First-principles data

* Zn5Ni6V in Cmmm, no. 65: DFT-r2SCAN unscreened plasma energy of the conduction electrons 3.51 eV, smallest eigenvalue of the unscreened plasma frequency tensor 2.40 eV, first (lowest) plasmon energy 14.30 eV, quasi-static Q_LSPR (−ε_1/ε_2) at 633 nm 0.22, solar absorptance at zero transmittance 38 %, visible light transmittance of a 10 nm film 18 %
* Ni4Cu3Ge in Pmma: DFT-r2SCAN unscreened plasma energy of the conduction electrons 4.30 eV, smallest eigenvalue of the unscreened plasma frequency tensor 4.11 eV, first (lowest) plasmon energy 15.22 eV, quasi-static Q_LSPR (−ε_1/ε_2) at 633 nm 0.49, solar absorptance at zero transmittance 36 %, visible light transmittance of a 10 nm film 28 %
* AuPt3 in R-3m, no. 166: DFT-r2SCAN unscreened plasma energy of the conduction electrons 6.90 eV, smallest eigenvalue of the unscreened plasma frequency tensor 5.70 eV, quasi-static Q_LSPR (−ε_1/ε_2) at 633 nm 0.88, solar absorptance at zero transmittance 23 %, visible light transmittance of a 10 nm film 20 %, spectral width of the indefinite-permittivity range 0.00 eV
* NiLaSb2 in P4/nmm, no. 129: DFT-r2SCAN unscreened plasma energy of the conduction electrons 3.78 eV, smallest eigenvalue of the unscreened plasma frequency tensor 1.70 eV, first (lowest) plasmon energy 14.78 eV, solar absorptance at zero transmittance 44 %, visible light transmittance of a 10 nm film 35 %, spectral width of the indefinite-permittivity range 0.00 eV
* Sc3WC3 in Cmcm: DFT-r2SCAN unscreened plasma energy of the conduction electrons 2.61 eV, smallest eigenvalue of the unscreened plasma frequency tensor 1.78 eV, first (lowest) plasmon energy 10.44 eV, solar absorptance at zero transmittance 56 %, visible light transmittance of a 10 nm film 37 %, spectral width of the indefinite-permittivity range 0.00 eV
* RhW3B3 in Cmcm, no. 63: DFT-r2SCAN unscreened plasma energy of the conduction electrons 3.60 eV, smallest eigenvalue of the unscreened plasma frequency tensor 2.95 eV, solar absorptance at zero transmittance 39 %, visible light transmittance of a 10 nm film 16 %, spectral width of the indefinite-permittivity range 0.00 eV, average interband contribution to Im(ε) in the 800–2500 nm range 49
* CaAu2 in P63/mmc: DFT-r2SCAN unscreened plasma energy of the conduction electrons 5.37 eV, smallest eigenvalue of the unscreened plasma frequency tensor 4.62 eV, first (lowest) plasmon energy 8.43 eV, quasi-static Q_LSPR (−ε_1/ε_2) at 633 nm 0.29, solar absorptance at zero transmittance 42 %, visible light transmittance of a 10 nm film 37 %
* PdZrMg2 in Cmcm, no. 63: DFT-r2SCAN unscreened plasma energy of the conduction electrons 3.17 eV, smallest eigenvalue of the unscreened plasma frequency tensor 2.73 eV, first (lowest) plasmon energy 12.98 eV, quasi-static Q_LSPR (−ε_1/ε_2) at 633 nm 0.50, solar absorptance at zero transmittance 38 %, visible light transmittance of a 10 nm film 28 %
* Mo14WV in Cmmm, no. 65: DFT-r2SCAN unscreened plasma energy of the conduction electrons 7.92 eV, smallest eigenvalue of the unscreened plasma frequency tensor 7.78 eV, first (lowest) plasmon energy 11.12 eV, solar absorptance at zero transmittance 34 %, visible light transmittance of a 10 nm film 14 %, spectral width of the indefinite-permittivity range 0.00 eV
* Sr2AgSi3 in Fmmm: DFT-r2SCAN unscreened plasma energy of the conduction electrons 1.55 eV, smallest eigenvalue of the unscreened plasma frequency tensor 1.23 eV, first (lowest) plasmon energy 12.73 eV, solar absorptance at zero transmittance 60 %, visible light transmittance of a 10 nm film 31 %, spectral width of the indefinite-permittivity range 0.00 eV
* C15 TbMn2 in Fd-3m: DFT-r2SCAN unscreened plasma energy of the conduction electrons 1.54 eV, first (lowest) plasmon energy 6.76 eV, quasi-static Q_LSPR (−ε_1/ε_2) at 633 nm 0.17, solar absorptance at zero transmittance 45 %, visible light transmittance of a 10 nm film 31 %, average interband contribution to Im(ε) in the 800–2500 nm range 36
* CoMgB in P4/nmm, no. 129: DFT-r2SCAN unscreened plasma energy of the conduction electrons 3.96 eV, smallest eigenvalue of the unscreened plasma frequency tensor 2.99 eV, first (lowest) plasmon energy 11.54 eV, quasi-static Q_LSPR (−ε_1/ε_2) at 633 nm 0.17, solar absorptance at zero transmittance 43 %, visible light transmittance of a 10 nm film 29 %
* Cr4BeCuS8 in F-43m, no. 216: DFT-r2SCAN unscreened plasma energy of the conduction electrons 1.20 eV, first (lowest) plasmon energy 21.04 eV, solar absorptance at zero transmittance 70 %, visible light transmittance of a 10 nm film 46 %, average interband contribution to Im(ε) in the 800–2500 nm range 3.5
* Sn6Pd4Ca in I-42m, no. 121: DFT-r2SCAN unscreened plasma energy of the conduction electrons 3.88 eV, smallest eigenvalue of the unscreened plasma frequency tensor 3.09 eV, first (lowest) plasmon energy 12.74 eV, quasi-static Q_LSPR (−ε_1/ε_2) at 633 nm 0.20, solar absorptance at zero transmittance 36 %, visible light transmittance of a 10 nm film 25 %
* Pb2AgCs3Br9 in P-3m1, no. 164: r²SCAN+rVV10 unscreened plasma energy of the conduction electrons 1.75 eV, first (lowest) plasmon energy 14.73 eV, solar absorptance at zero transmittance 85 %, visible light transmittance of a 10 nm film 93 %, spectral width of the indefinite-permittivity range 0.00 eV, average interband contribution to Im(ε) in the 800–2500 nm range 2.5
* RhLa2Ge2 in C2/m, no. 12: DFT-r2SCAN unscreened plasma energy of the conduction electrons 2.56 eV, smallest eigenvalue of the unscreened plasma frequency tensor 1.78 eV, first (lowest) plasmon energy 13.82 eV, solar absorptance at zero transmittance 50 %, visible light transmittance of a 10 nm film 32 %, spectral width of the indefinite-permittivity range 0.00 eV